{"compound": "RhIrGa2", "space_group": "Fm-3m, #225", "method": "r2SCAN meta-GGA", "Rh 4d partial density of states at the Fermi level per eV per Rh atom": 0.64, "Ir 5d partial density of states at the Fermi level per eV per Ir atom": 0.46, "Ga 4s partial density of states at the Fermi level per eV per Ga atom": 0.064, "Ga 4p partial density of states at the Fermi level per eV per Ga atom": 0.13}
{"compound": "Nb2W3B2", "space_group": "C2/m", "method": "r2SCAN meta-GGA", "volume per atom [A^3/atom]": 13.5}